Calculated properties

[HSE06 on r2SCAN geometries] InGaZnO4 quenched into the amorphous state at 270 K ps⁻¹, Ga atom (bonded to 5 O; 3.81 Å from the defect) at interstitial H (charge -1; as H on metal; nearest metals Ga at 1.6 Å, Ga at 2.2 Å, In at 2.2 Å, Ga at 2.8 Å and Zn at 3.0 Å) (remark: such values missed their lab check; a learned potential made the glass; usually not the lowest form at this charge): ⁷¹Ga quadrupolar coupling constant C_Q = -18.7 MHz
[r²SCAN] α-quartz SiO2 (P3_221, No. 154), sulfur–fluorine complex (S_O–F_i), in the q = +1 charge state (remark: such values missed their lab check): ΔE_B(O 1s) w.r.t. perfect bulk (initial-state approx., 1 atom, 2.6 Å from defect center) = 1.45 eV, O 1s E_B(defective) − E_B(pristine), initial state only, single atom, 3rd highest value of 3 kinds of site at 2.7 Å from the defect centre = 0.64 eV, O 1s BE shift vs. defect-free bulk in the initial-state approximation (single atom 2.7 Å from the defect centre, 2nd highest in value of 3 environments at this distance) = 0.93 eV, initial-state O 1s ΔBE referenced to the defect-free host (1 atom, distance to defect center 2.7 Å, algebraic maximum over 3 nonequivalent sites at that distance) = 1.40 eV, initial-state O 1s core-level binding-energy shift relative to the perfect crystal (single atom 3.1 Å from the defect center, lower value of the 2 inequivalent sites at that distance) = 0.63 eV, initial-state O 1s core-level binding energy shift relative to the pristine crystal for an atom 3.1 Å from the defect center (higher value of 2 inequivalent site types at that distance) = 1.45 eV